Crystal; Space group; Case; Method; Cell volume per atom [Å^3/atom]
BaSrCu3O5; Amm2; -3% biaxial strain in the (001) plane; r²SCAN+rVV10; 13.9
CsLaTe2; R3m; -; r2SCAN; 44.1
Be3ZnS3Se; P3m1; -; B3LYP; 16.9
Rb2CaThO4; P2/m; +2.4% biaxial strain in the (010) plane; r2SCAN; 19.1